Formula, Symmetry, Case, Method, Remark, ΔQ (+1/0) [amu^½ Å], Largest atomic displacement between the +1 and 0 charge states [Å]
beta-Si₃N₄, P6₃/m, "substitutional arsenic impurity at the nitrogen site, nitrogen site having 3 silicon neighbours, mean distance 1.73 Å, excess of spin-up over spin-down worth 1 μB at charge +1 and 0 μB at charge 0, charge 0 relaxed to a metastable form", HISS, one charge is never the lowest (negative U), 1.03, 0.14